First-principles data

formula  symmetry  case  functional  remark  ΔE_sub [eV]
Hf3Rh2In3  P31m  Sn substituting for In, 1 in 18  DFT-HSE06  -  -0.16
zinc diarsenide  P4₃2₁2  Zn-site In, 1 in every 16 substituted  DFT (LDA)  doubtful: it includes the strain energy of another functional's geometry  0.66
In₆Zr₅Mg  P1̄  Zr-site Sc (next to 8 In, 1 Mg and 3 Zr), 1 in every 10 substituted  SevenNet-0 (machine-learned potential)  -  -0.48
α-cristobalite GeO2  P41212  Nb substituting for Ge, 1 in 8  DFT-r2SCAN  doubtful  -1.24
PdTiMg  P4/nmm  Ti-site Ta, 1 in every 8 substituted  DFT-PBEsol  -  0.36
TaRb₂F₂Br₄  C2/m  Br-site Te (site 2 of 2), 1 in every 16 substituted  r2SCAN+SOC  doubtful: it includes the strain energy of another functional's geometry  1.19
teepleite (Na₂H₄BO₄Cl)  -  Cl-site Te, 1 in every 4 substituted  DFT-PBEsol  -  4.26
In6NPAs4  C2  Cd substituting for In (site 3 of 3), 1 in 24  DFT (LDA)  doubtful: it includes the strain energy of another functional's geometry  0.84